Computed values

An ordered monolayer of the amine C4H11N (R-NH2 → RNH2*, R = butyl) on bare (110) surface of RuO2 (2-molecule cell, 3.4 molecules/nm²) was studied in BEEF-vdW on rev-vdW-DF2 geometries (remark: not checked against measurements; r2SCAN+rVV10's magnetism here may be an artefact), where its work function of the bare surface equals 5.78 eV.
Within r2SCAN+rVV10 on rev-vdW-DF2 geometries, an ordered monolayer of the phosphonic acid C12H11O3P (R-PO(OH)2 → RPO3H* + ½ H2, R = biphenyl-4-yl) on bare Al(111) (4.15 molecules per nm², 2 per cell) (remark: not checked against measurements) is found to have a work function of the bare surface of 4.17 eV.